Calculated properties

SrRhCoSi2 (I-4m2), (100) face, 6.0-Å-thick slab | HISS | work function 3.58 eV
Ti4SbN2S (P-6m2), (11-20) surface, 4.8 Å film | PBEsol | work function 3.86 eV
HfAuAl (P-6m2), (11-20) face, 8.8-Å-thick slab | LDA+SOC | work function 4.77 eV
CaNbB4, (11-20) film, about 8 Å thick, with Mg for the outermost Ca | HISS | work function 4.47 eV
NbRh (P21/m), (001) surface, 9.7 Å film | HSE06 | work function 4.15 eV
Ta3WMn2 (P4/mmm), (110) surface, 8.7 Å film | PBEsol | work function 4.75 eV
Pt3Cu (R-3m), (11-20) face, 5.4-Å-thick slab | HSE06 | work function 5.36 eV
Hf2TiSe2Te4 (C2/m), atomically thin sheet, thickness 1 layer | r2SCAN | work function 5.01 eV
Y2PdGa (P4/mmm), (110) face, 4.9-Å-thick slab | HISS | work function 3.45 eV
MgSn2Sb2 (Cmc2_1), (100) face, 9.5-Å-thick slab | HSE06 (remark: doubtful: this k-mesh is coarse for a metal) | work function 4.01 eV
Ta5Mo2 (I4/mmm), (100) surface, 8.1 Å film | HSE06 | work function 3.83 eV
Ta3W4Mo2 (P-3m1), (0001) face, 16.5-Å-thick slab | HSE06 | work function 3.68 eV
HfTiMoCo (F-43m), (110) face, 4.4-Å-thick slab | LDA | work function 3.96 eV
AgInBi (Immm), (100) face, 4.2-Å-thick slab | SOGGA | work function 4.52 eV
Pd3AuZn4 (P4/mmm), (110) face, 8.2-Å-thick slab | HSE06 | work function 4.53 eV
Cu2Al, thin (10-10)-oriented layer, slab thickness ca. 11 Å, Miller indices {211} in the underlying cubic lattice, Pt substitution at the outermost Al positions | r2SCAN | work function 4.92 eV
TiSSe, atomically thin sheet | PBEsol | work function 5.48 eV
Fe5B2 (Cmmm), (100) face, 7.2-Å-thick slab | HSE06 | work function 4.01 eV
CrB-type ZrSi, (100) face, 11.2-Å-thick slab | HISS | work function 3.99 eV
Sc3Ir2In3, thin (10-10)-oriented layer, ca. 13 Å thick, in the ordered crystal's own setting, outermost Sc sites occupied by Y | r2SCAN | work function 3.20 eV
purple plague (AuAl2) (Fm-3m), (311) surface, 16.3 Å film | PBEsol+D3 | work function 4.55 eV
FePTe (P21/c), (001) surface, 13.7 Å film | r2SCAN+rVV10 | work function 4.77 eV
V4W5 (C2/m), (001) face, 13.0-Å-thick slab | r2SCAN | work function 3.50 eV
Pt2Cu13 (P-1), (001) surface, 10.9 Å film | PBEsol | work function 4.78 eV